We ran harmonic transition-state theory on RPBE//rev-vdW-DF2 on B2* ⟶ 2 B* on CoSi2(111) with Si termination (remark: the saddle has no imaginary mode on a rigid slab; the barrier may be too low, as DFT didn't follow the whole path) and found that its log10 of the forward rate constant in s⁻¹ (200 °C) is -3.5, its log10 of the forward rate constant in s⁻¹ (300 °C) is -0.6, its log10 of the forward rate constant in s⁻¹ (400 °C) is 1.4 and its log10 of the backward rate constant in s⁻¹ (300 °C, per site at unit coverages) is 3.3.